Simulation summary

Crystal & Symmetry & System & Theory & Remark & Result \\
\hline
anosovite-type Ta$_{3}$N$_{5}$ & - & point defect Gd$_{Ta}$, on the 4c site with 6 N neighbours at a mean 2.08 Å, with the pure elements as reservoirs & r2SCAN with HSE06 band edges & a lower state may be missing; the guest's 4f shell is frozen; not checked against measurements & formation energy with the Fermi level at midgap 1.61 eV; lowest-formation-energy charge state at midgap -2 e \\
interstitial H in amorphous In-Sn-Zn oxide (In:Sn:Zn = 1:1:1) & - & - & HISS & a learned potential made the glass; not checked against measurements & site-to-site spread (SD) of the lowest single-hop O–O proton transfer barrier, q = +1 0.31 eV \\
gas-phase ion-pair formation e⁻ + WO(NMe2)2 → WO(NMe2)⁻ + NMe2⁺ (rearranged) + e⁻ & - & - & ωB97M-V//ωB97X-D3(BJ) & not checked against measurements; a ground state's spin is unsure & 0 K thermochemical limit for the reaction 8.71 eV \\
Co(tmeda)Cl$_{2}$ + O → Co(CH$_{3}$N(CH$_{2}$)CH$_{2}$CH$_{2}$N(CH$_{3}$)CH$_{3}$)Cl$_{2}$ + OH (gas-phase abstraction) & - & tmeda: tetramethylethylenediamine & transition-state theory with Eckart tunneling on r2SCAN-D4//ωB97X-D3(BJ) & not checked against measurements; a far lower saddle may exist; overstated, as the saddle lies below the reactants; the pair may be trapped as a complex & quartet-channel log₁₀[k$_{HPL}$/(cm³ molecule⁻¹ s⁻¹)] at 100 °C -9.2; quartet-channel log₁₀[k$_{HPL}$/(cm³ molecule⁻¹ s⁻¹)] at 200 °C -9.2; quartet-channel log₁₀[k$_{HPL}$/(cm³ molecule⁻¹ s⁻¹)] at 300 °C -9.2; quartet-channel log₁₀[k$_{HPL}$/(cm³ molecule⁻¹ s⁻¹)] at 400 °C -9.1 \\
amorphous Ga-Zn oxide (Ga:Zn = 1:1) & - & O atom (bonded to 3 Zn; 3.08 Å from the defect) at an O vacancy holding one H (charge +1; as H on metal; the missing O was bonded to 2 Ga and 1 Zn; nearest metals Ga at 1.8 Å, Zn at 2.0 Å, Ga at 2.8 Å, Ga at 3.5 Å and Ga at 3.6 Å) & r2SCAN & not checked against measurements; a learned potential made the glass; without the cell's charged background, about 0.2 eV higher per unit of positive charge; with the core hole its sign may differ & initial-state chemical shift of the O 1s binding energy from its mean in the defect-free film -0.48 eV; initial-state ΔBE(O 1s) vs. the same atom without the defect 0.03 eV \\
extra nickel atom in organosilicate glass (SiCOH) in which every Si bears one methyl group & - & charge +1, Fermi level at mid-gap, mean over cells' lowest sites & r2SCAN & not checked against measurements; the glass is a bond-switching model & solution energy with respect to elemental bulk Ni 2.72 eV; E$_{sol}$ vs. isolated Ni atom -1.87 eV \\
the gas-phase ligand exchange SnCl4 + Al(N(CH3)2)3 → Sn(N(CH3)2)Cl3 + Al(N(CH3)2)2Cl & - & - & r2SCAN-D4//ωB97X-D3(BJ) & not checked against measurements & enthalpy change from reactants to products at 298 K -20.0 kJ/mol \\
Nb$_{5}$B$_{6}$ & Cmmm, No. 65 & (011) top surface, current in that plane and perpendicular to [100], single crystal with fully diffuse surfaces, with the a axis shorter than b & r2SCAN + a Boltzmann size-effect model & not checked against measurements; its bulk resistivity comes from a calculation that missed its lab check & line resistivity at 295 K (5 nm CD, aspect ratio 1) 33.5 micro-ohm cm; line resistivity at 295 K (10 nm CD, aspect ratio 1) 22.8 micro-ohm cm; line resistivity at 295 K (20 nm CD, aspect ratio 1) 17.3 micro-ohm cm \\